First-principles data

According to r2SCAN+rVV10, orthorhombic CuRbSe (Cmcm) has a ρ of 3.60 g/cm3 and an E_coh per atom of 3.27 eV atom⁻¹.
According to r2SCAN+rVV10, SrSnGeSe3S (Ama2) has a ρ of 4.84 g/cm3, a signed distance to the hull of all other phases (positive above) of 8 meV per atom and an E_coh per atom of 3.94 eV atom⁻¹.
At the r2SCAN+rVV10 level, tetragonal CaNRb (P4/nmm) shows a ρ of 3.58 g/cm3, a signed distance to the hull of all other phases (positive above) of 225 meV per atom and an E_coh per atom of 2.99 eV atom⁻¹.
According to r2SCAN+rVV10, GaB2F7 (Cm) has a ρ of 2.74 g/cm3, a signed distance to the hull of all other phases (positive above) of 19 meV per atom and an E_coh per atom of 4.97 eV atom⁻¹.
According to r2SCAN, Pb2TeO5 (C2/c) has a ρ of 8.70 g/cm3, a signed distance to the hull of all other phases (positive above) of -29 meV per atom and an E_coh per atom of 4.02 eV atom⁻¹. In experiments on Pb2TeO5 (C2/c), the density is 8.806 g/cm³ (ottoite, calculated from X-ray cell).
At the r2SCAN level, monoclinic GeNiS (Cc) shows a ρ of 5.57 g/cm3, a signed distance to the hull of all other phases (positive above) of 103 meV per atom and an E_coh per atom of 4.14 eV atom⁻¹.
At the PBEsol level, orthorhombic Ba2CuN2Rh (Pmmm) shows a ρ of 6.70 g/cm3 and a N(EF) of 0.42 per eV per atom.
At the r2SCAN+rVV10 level, rhombohedral Cl3Sn (R-3) shows a ρ of 3.50 g/cm3, a signed distance to the hull of all other phases (positive above) of 15 meV per atom and an E_coh per atom of 3.03 eV atom⁻¹.
According to r2SCAN+rVV10, monoclinic K2C2O4·H2O (C2/c) has a ρ of 2.27 g/cm3, a signed distance to the hull of all other phases (positive above) of 47 meV per atom and an E_coh per atom of 4.84 eV atom⁻¹.
According to r2SCAN+rVV10, cubic H6MnNaSr2 (Fm-3m) has a ρ of 3.85 g/cm3, a signed distance to the hull of all other phases (positive above) of 42 meV per atom and an E_coh per atom of 2.70 eV atom⁻¹.
At the r2SCAN+rVV10 level, K4GeSe4 (P-43n) shows a ρ of 3.15 g/cm3, a signed distance to the hull of all other phases (positive above) of -35 meV per atom and an E_coh per atom of 3.25 eV atom⁻¹. Experiment gives K4GeSe4 (cubic) a density of 3.155 g/cm³ (203 K, X-ray density).
At the r2SCAN level, rhombohedral C2MgO6Pb (R-3) shows a ρ of 5.02 g/cm3, a signed distance to the hull of all other phases (positive above) of -2 meV per atom and an E_coh per atom of 5.53 eV atom⁻¹.
According to vdW-DF3-opt2, rhombohedral As2Se3 (arsenic triselenide) (R-3m) has a ρ of 5.58 g/cm3 and a signed distance to the hull of all other phases (positive above) of -31 meV per atom. In experiments on As2Se3 (monoclinic, P21/c), the density is 4.85 g/cm³ (single crystal, 293 K).
At the r2SCAN level, tetragonal HfIr6Ni (P4/mmm) shows a ρ of 19.97 g/cm3, a signed distance to the hull of all other phases (positive above) of 90 meV per atom, an E_coh per atom of 7.06 eV atom⁻¹ and a N(EF) of 0.91 per eV per atom.
According to optB86b-vdW, rock-salt silver bromide has a ρ of 6.56 g/cm3 and a signed distance to the hull of all other phases (positive above) of -29 meV per atom. In experiments on it, the density is 6.47 g/cm³ (face centered cubic).
At the r2SCAN level, AcNi2Sb2 (P4/nmm) shows a ρ of 9.20 g/cm3, a signed distance to the hull of all other phases (positive above) of 3 meV per atom, an E_coh per atom of 4.27 eV atom⁻¹ and a N(EF) of 0.44 per eV per atom.
According to r2SCAN+U, rhombohedral CoNiO6Y2 (R-3) has a ρ of 6.13 g/cm3 and a signed distance to the hull of all other phases (positive above) of 49 meV per atom.
At the r2SCAN+rVV10 level, RbKPdTe2 (Pmmn) shows a ρ of 4.86 g/cm3, a signed distance to the hull of all other phases (positive above) of 1 meV per atom and an E_coh per atom of 3.17 eV atom⁻¹.
At the r2SCAN+rVV10 level, CsSrI3 (R-3) shows a ρ of 3.83 g/cm3 and an E_coh per atom of 3.27 eV atom⁻¹. Measurements on CsSrI3 (Cmcm) find a density of 4.25 g/cm³ (single crystal, Eu-doped).
At the r2SCAN level, monoclinic FO2RbSe (Cm) shows a ρ of 3.89 g/cm3, a signed distance to the hull of all other phases (positive above) of 6 meV per atom and an E_coh per atom of 3.62 eV atom⁻¹.
According to r2SCAN, orthorhombic S4Sc2Sr (Pnma) has a ρ of 3.34 g/cm3, a signed distance to the hull of all other phases (positive above) of -39 meV per atom and an E_coh per atom of 5.41 eV atom⁻¹.
At the r2SCAN level, cubic Li2Sb (F-43m) shows a ρ of 3.64 g/cm3, a signed distance to the hull of all other phases (positive above) of 275 meV per atom, an E_coh per atom of 2.29 eV atom⁻¹ and a N(EF) of 0.52 per eV per atom. In experiments on Li2Sb (Mg2Ga type, P-62c), the density is 3.79 g/cm³ (directly measured density).
According to r2SCAN+rVV10, CsTlO (P3m1) has a ρ of 7.50 g/cm3, a signed distance to the hull of all other phases (positive above) of 95 meV per atom and an E_coh per atom of 3.03 eV atom⁻¹.
According to r2SCAN, orthorhombic O20Sc3Ta3Ti4 (Cmmm) has a ρ of 5.85 g/cm3, a signed distance to the hull of all other phases (positive above) of 29 meV per atom and an E_coh per atom of 7.11 eV atom⁻¹.
According to optB86b-vdW, orthorhombic Br4In3Tl (Amm2) has a ρ of 5.60 g/cm3 and a signed distance to the hull of all other phases (positive above) of 2 meV per atom.
According to r2SCAN, tetragonal ordered Cd0.5Zn0.5Te (P-4m2) has a ρ of 5.66 g/cm3, a signed distance to the hull of all other phases (positive above) of 13 meV per atom and an E_coh per atom of 2.33 eV atom⁻¹.
At the r2SCAN level, Yb2Tl (Pnma) shows a ρ of 10.37 g/cm3, a signed distance to the hull of all other phases (positive above) of -44 meV per atom, an E_coh per atom of 2.48 eV atom⁻¹ and a N(EF) of 1.45 per eV per atom.
At the r2SCAN+rVV10 level, trigonal As2CdK5 (P-3m1) shows a ρ of 2.25 g/cm3, a signed distance to the hull of all other phases (positive above) of 44 meV per atom, an E_coh per atom of 1.94 eV atom⁻¹ and a N(EF) of 0.24 per eV per atom.
At the r2SCAN+rVV10 level, monoclinic F16Sn6Ti (C2/c) shows a ρ of 4.81 g/cm3, a signed distance to the hull of all other phases (positive above) of -14 meV per atom and an E_coh per atom of 4.47 eV atom⁻¹.
At the r2SCAN level, hexagonal Cu2Li3P2 (P63mc) shows a ρ of 3.44 g/cm3, an E_coh per atom of 3.27 eV atom⁻¹ and a N(EF) of 0.257 per eV per atom.
According to r2SCAN+rVV10, K3AuCd2Sn2 (C2/m) has a ρ of 5.00 g/cm3 and an E_coh per atom of 2.30 eV atom⁻¹.
According to r2SCAN, tetragonal Al2CTe (I-42d) has a ρ of 4.31 g/cm3 and an E_coh per atom of 4.53 eV atom⁻¹.